DFT results

[rev-vdW-DF2//r2SCAN+rVV10] pristine (100) surface of TiN, reaction [C5H4N]* + RuCp2 → C5H5* + [C5H4N]Ru(C5H5)* (RuCp2 = bis(cyclopentadienyl)ruthenium) at a full inhibitor layer of pyridine (bound by pyridine → C5H4N* + ½ H2; 4.5 per nm²), 1.78 nm² cell (remark: not checked against measurements; from a constrained structure, not a true saddle): transition-state energy (relative to the separated reactants) = 5.70 eV, activation barrier (from the adsorbed state) = 6.23 eV
[PBEsol ΔSCF on r2SCAN+rVV10 geometries] clean Mo(110), Si atom (in C5H15N2Si; bonded to 2 N and C, and to 2 Mo of the surface) of reacted SiMe2(NMe2)2 (split into C5H15N2Si (on Mo) and CH3 (on Mo)), coverage 0.89 per nm² (remark: its lab check passed, but had no case like this; other products may be lower): core-level Si 2p3/2 binding energy (from the Fermi level, calibrated to one measured line) = 100.32 eV
[ωB97M-V/SMD//B3LYP-D4] wet chemical oxidation of the Si-Si bond in silicon (cluster model SiH2(SiH3)-SiH3) by aqueous ClO⁻, 3 further explicit waters, etchant at 1 mol/L, multistep oxidation (remark: this method missed its lab check): Gibbs energy of the reactant complex relative to the separated reactants (25 °C) = 39.5 kJ/mol, Gibbs energy of the first transition state relative to the separated reactants (Si-O forms, 25 °C) = 51.3 kJ/mol, Gibbs energy of the intermediate relative to the separated reactants (adduct, 25 °C) = 44.4 kJ/mol, Gibbs energy of the second transition state relative to the separated reactants (Si-O forms, Si-Si breaks and O-Cl breaks, 25 °C) = 60.1 kJ/mol, Gibbs energy of the product complex relative to the separated reactants (25 °C) = -445.4 kJ/mol
[rev-vdW-DF2] Ni(111) bearing an acac adlayer, 0.85 nm² cell, acac: acetylacetonate: work function (4.7 per nm²) = 4.00 eV, mean Bader charge per adsorbate (4.7 per nm²) = -0.63 e
[rev-vdW-DF2] vanadium on Mo's site in free-standing monolayer MoS2 (2H) under 2% biaxial compression (remark: not checked against measurements): formation energy when neutral (from bcc V and bcc Mo) = 0.27 eV
[r2SCAN on r2SCAN+rVV10 geometries] gaseous dicarbonyl(cyclopentadienyl)(ethyl)ruthenium (RuCpEt(CO)2), Ru atom (bonded to 8 C), isolated molecule: Bader charge of Ru (ground state) = 0.75 e, Bader charge of Ru (with the core hole, counting its charge) = 0.41 e
[DFT-PBEsol] fcc Ir(111) / D022 Al3Ti(112) junction, listed from the bottom up, matched at 13:3 surface cells, strained by up to 2.3%, each crystal's close-packed rows turned from the last one's by 21° (remark: the same calculation in r2SCAN missed its lab check; an idealized interface): work of adhesion (between the lower Ir and the upper Al3Ti) = 4.52 J/m²
[r2SCAN+rVV10//rev-vdW-DF2] RuO3 adsorbed on Al-terminated RuAl(100) precovered with 16.7 O per nm², 1.07 nm² cell (remark: the same calculation in rev-vdW-DF2 missed its lab check on clean surfaces; the surface itself rearranges; the layer rearranges into a lower form than its reference; an adsorbed state may be short-lived; the layer has a lower arrangement that the search missed): adsorption energy (negative if bound) = -3.57 eV, change in adsorption energy from the clean surface (positive if weaker) = 3.33 eV
[ωB97X-D3(BJ)] gaseous PtMe⁻, singlet, anion of: methylplatinum: Pt-C distance = 1.961 Å
[transition-state theory on rev-vdW-DF2//r2SCAN+rVV10] amorphous Si3N4 with surface densities of 4.3 NH2 and 4.3 NH per nm², reaction [C5H7O2]* + Mo(MeCp)(CO)2(NO) → [C5H7O2]Mo(MeCp)(CO)(NO)* + CO (Mo(MeCp)(CO)2(NO) = dicarbonyl(methylcyclopentadienyl)(nitrosyl)molybdenum) at a full inhibitor layer of acetylacetone (enol) (bound by Hacac + NH2* → C5H7O2* + NH3; 3.4 per nm²), less one molecule per cell,, 1.16 nm² cell, gas at 10 Pa (remark: not checked against measurements; its edge-sharing tetrahedra may be unusually reactive; one patch of a glass that a learned potential made; the slab has a lower form; with estimated vibrations): Arrhenius activation energy of desorption of the gaseous product (250 °C) = 0.14 eV, log10 of the rate constant of desorption of the gaseous product in s⁻¹ (250 °C) = 12.5
[DFT-HSE06] oxygen vacancy with 2 incorporated hydrogen atoms near the interface of amorphous HfO2 on amorphous InGaZn4O7, 0.9 Å into the amorphous InGaZn4O7 from interface 2 (remark: one site in one model; the passivant doesn't stay bonded at the defect; the defect moves or rebonds away from this site; its depth differs with its charge; this method missed its lab check): isotropic In-115 hyperfine coupling of the atom with the most spin (charge state +3) = 3483.3 MHz
[ωB97X-D3(BJ)] gaseous ClO3, name: chlorine trioxide: Cl-O distance (center to ligand) = 1.439 Å, O-Cl-O angle = 114 degrees
[HSE06-D3(BJ)//r2SCAN+rVV10] amorphous HfO2 with 6.7 OH per nm², reaction O-H* + B2H6 → O-B2H5* + H2, 1.19 nm² cell (remark: r2SCAN+rVV10 missed its lab check on barriers; a lower path may exist; one patch of a glass that a learned potential made; other bonds change too): activation barrier (from the adsorbed state) = 0.89 eV, transition-state energy (relative to the separated reactants) = 0.26 eV, largest barrier from a minimum on the path itself = 1.20 eV
[LAK on r2SCAN geometries] amorphous In-Ga oxide (In:Ga = 3:1), In atom (bonded to 6 O at 2.07 to 2.27 Å), defect-free, quenched sample 4 (remark: such values missed their lab check, which had only other elements; a learned potential made the glass): quadrupole coupling C_Q of ¹¹⁵In = -214 MHz
[DFT-r2SCAN] indium nitride (InN) (space group P63mc), (0001) I1 intrinsic stacking fault, repeated every 49 Å (remark: not checked against measurements): calculated band gap narrowing = 0.025 eV, valence band edge relative to the perfect crystal's = 0.014 eV, conduction band edge relative to the perfect crystal's = -0.011 eV
[HSE06 on r2SCAN+rVV10 geometries] La,Si-codoped polar orthorhombic (Pca2_1) ZrO2 with La on 6.25% and Si on 3.12% of the cation sites and compensating vacancies on 1.56% of the O sites, stress-free, one quasi-random Zr29La2SiO63 cell, uniform polarization reversal with oxygen crossing the cation planes, through Pbcm: calculated band gap (at the transition state) = 5.04 eV